Computed values

Task: estimate the PBE result for B33 ZrNi in Cmcm.
Answer: net magnetization 0.00 Bohr magnetons per atom

Task: estimate the r²SCAN+U result for LiFe5O8 in Imma.
Answer: net magnetization 0.36 Bohr magnetons per atom
Experiment gives Li0.5Fe2.5O4 (alloy, spinel) a saturation moment per atom of 0.371 μB (0 K).

Task: estimate the r²SCAN result for LaRhN in P42/mmc.
Answer: net magnetization 0.00 Bohr magnetons per atom

Task: estimate the r²SCAN result for CuCr3V2S8 in Cm.
Answer: net magnetization 0.00 Bohr magnetons per atom

Q: What does r²SCAN give for rock-salt LaS in Fm-3m?
A: The net magnetization is 0.00 Bohr magnetons per atom.

Task: estimate the r²SCAN result for Sr2Pb2EuCu3O8 in P4/mmm.
Answer: net magnetization 0.00 Bohr magnetons per atom

Q: What does r²SCAN give for Rb2PdVBr6 in P4/mmm?
A: The net magnetization is 0.00 Bohr magnetons per atom.

Task: estimate the r²SCAN result for ZrTc2 in Fd-3m.
Answer: net magnetization 0.00 Bohr magnetons per atom